Simulation summary

Sn₃P₄ in P4̄3m, #215, biaxially strained by +1.6% in the (111) plane, cell otherwise fixed by HSE -> average nearest-neighbor distance 2.544 angstrom, minimum distance from Sn to its nearest neighbors 2.541 angstrom, longest Sn bond length in the first coordination shell 2.558 angstrom
Cu₄Ti₂HfSi₄ in Imm2, #44, biaxially strained by +1% in the (010) plane, cell otherwise fixed by r²SCAN -> average nearest-neighbor distance 2.435 angstrom, minimum distance from Cu to its nearest neighbors 2.285 angstrom, longest Cu bond length in the first coordination shell 2.474 angstrom
GaScY₂N₄ in Pmm2, #25, lattice fixed to that of Y₂ScInN₄ by HSE -> average nearest-neighbor distance 2.293 angstrom, average of the 6 shortest interatomic distances from the Ga site 2.313 angstrom
delafossite silver indium oxide, biaxially strained by -3% in the (112̄0) plane, cell otherwise fixed by HSE -> average nearest-neighbor distance 2.047 angstrom, minimum distance from In to its nearest neighbors 2.130 angstrom, longest In bond length in the first coordination shell 2.151 angstrom
InCo₆Ni in P4/mmm, #123, lattice fixed to that of NiCo₆Al by GGA-PBEsol -> average nearest-neighbor distance 2.400 angstrom, average of the 12 shortest interatomic distances from the In site 2.534 angstrom
TiAl2 in Cmcm, on the lattice of TiSi2 by r²SCAN -> average nearest-neighbor distance 2.510 angstrom, mean first-shell distance ⟨R⟩ for the Al site 2.714 angstrom
Co₂CaGe₂ in I4/mmm, #139, lattice fixed to that of CaCo₂Sn₂ by r²SCAN -> average nearest-neighbor distance 2.569 angstrom, average of the 4 shortest interatomic distances from the Ge site 2.350 angstrom
Ti2MoNi in P4/mmm, on the lattice of Ti2MoPd by r²SCAN -> average nearest-neighbor distance 2.728 angstrom, average of the 14 shortest interatomic distances from the Ni site 2.909 angstrom